Computed values

Task: estimate the rev-vdW-DF2 result for the band of the symmetric La-O stretch of OH bonded to La (one mode per cell) at the reacting site before the step La-O-H* + Hf(NMe2)4 → La-O-Hf(NMe2)3* + HNMe2 (earlier: LaCp3 binds at O-H and loses Cp as CpH, then H2O replaces the grafted group's Cp with OH, releasing CpH (twice)) on α-cristobalite SiO2(101) with 4.9 single silanols per nm² (1.6 nm² cell) (remark: not checked against measurements; other bonds also changed, which the equation doesn't show; less sure, as it couples to atoms that were held).
Answer: IR band intensity per simulation cell (electric field along the surface normal) 110 km/mol

Q: What does rev-vdW-DF2 give for the band of the antisymmetric B-Cl stretch of Cl bonded to B (one mode per cell) at the reacting site after the step BCl3(g) → BCl2* + Cl* (at two bonded surface atoms (bare Si and bare Si)) on otherwise H-covered Si(110) (1.3 nm² cell) (remark: not checked against measurements; the product may have lower forms)?
A: The IR band intensity per simulation cell (electric field along the surface normal) is 1.0 km/mol.

Task: estimate the PBEsol result for the band of the symmetric N-H stretch of weakly hydrogen-bonded NH2 bonded to Si (3 modes per cell) at the reacting site before the step N-H* + Ru(EtCp)(dmpd) → N-Ru(EtCp)* + Hdmpd (dmpd = 2,4-dimethylpentadienyl) on (0001)-oriented β-Si3N4 with 6.0 NH2 and 6.0 NH surface species per nm² (lateral cell size 1.5 nm²) (remark: not checked against measurements).
Answer: IR band intensity per simulation cell (electric field along the surface normal) 5.8 km/mol